We ran HSE06+D3(BJ) on monoclinic Sn2TaS3Te2Se (space group No. 8) and found that its density of states within about 0.4 eV of the Fermi level is 0.221 states/eV per atom.
When a sheet of monoclinic PtSn2ZrSe8 (space group No. 5) (2-layer stack) is calculated with HSE06, the calculated smallest direct gap is 1.581 eV and the hole mass (harmonic mean over directions) is 0.494 m_e.
We ran r²SCAN+SOC on Zr substituting for La in LaPdSn (space group Pnma) (1 in 8) (remark: doubtful: it includes the strain energy of another functional's geometry) and found that its substitution energy is 1.18 eV.
We ran r2SCAN on Sr_{La} (14-fold site) in trigonal Ga2NiPd3La2 (space group No. 156) (1/8 substitution) and found that its density of states within about 0.4 eV of the Fermi level is 0.553 states/eV per atom.
We ran PBEsol on the (100) surface of RbK2OsO4 (space group I-4m2) (6.3 Å film) and found that its magnetic moment is 0.12 μB per atom.
When a rhombohedral Al3InP2Sb2(11-20) slab (space group No. 160) (t_film = 4.2 Å) is calculated with PBEsol, the electron affinity is 3.78 eV.
We ran r²SCAN+D4 on a neutral I vacancy (site 2 of 2) in RbK2LaI6 (space group R3) (30-atom cell) and found that its net spin moment of the cell is 0.999 μB and its largest spin moment on one atom is 0.295 μB.
When a neutral Fe-on-Ge antisite (site 2 of 3) in ZrFe6Ge6 (space group P6/mmm) (39-atom cell) is calculated with optPBE-vdW (remark: not the ground state), the density of states within about 0.4 eV of the Fermi level is 0.977 states/eV per atom, the spin polarisation near the Fermi level is -35.79 %, the net spin moment of the cell is 27.23 μB and the largest spin moment on one atom is 2.700 μB.
We ran HSE06 on orthorhombic Pd4Hf3Si4 (space group No. 71) and found that its formation energy is -0.97 eV per atom.
We ran HSE06 on S_{Te} (site 1 of 2) in rhombohedral Y8BTe4Se3 (space group No. 166) (1/8 substitution) and found that its substitution energy is 0.05 eV.
We ran HSE06 on a (10-10) film of InAuZr (film thickness ~12 Å, plane indexed on the ordered lattice, Ag replacing the outermost Au atoms) and found that its calculated band gap is 0.00 eV.
When Mg7Sb (space group P-6m2) is calculated with OFR2 (remark: doubtful), the density of states within about 0.4 eV of the Fermi level is 0.424 states/eV per atom.